Calculated properties

When the S_{Si}-C_{Si} complex in c-silicon (in its lowest form at each charge) is calculated with DFT-HSE06, the charge-state transition level (0/1+) referenced to the VBM is 0.41 eV, the pressure coefficient of the (+1/0) transition level relative to the valence band maximum is -13 meV/GPa and the rate of change with pressure of EC − ET for the (+1/0) level is -4 meV/GPa.